DFT (PBEsol) run on InAl₅P₄Sb₂ (P3m1), tin incorporated on the aluminum sublattice (site 1 of 5), substitution level 1/15 finished: near-Fermi-level density of states (DOS, window half-width ≈ 0.4 eV) = 0.136 states/eV per atom